Simulation summary

[PBEsol] F replacing O in the TiN(001) / a-HfO2 / TiN(001) stack with 5.2 O atoms per nm² in excess, interface 1, 1.9 Å from the electrode's outermost plane, site bonded to 1 Hf and 1 Ti, 8.6×10¹³ /cm² (remark: one site in one model; not checked against measurements): formation energy at the electrode's Fermi level (against F2 molecules and O2 molecules) = -1.04 eV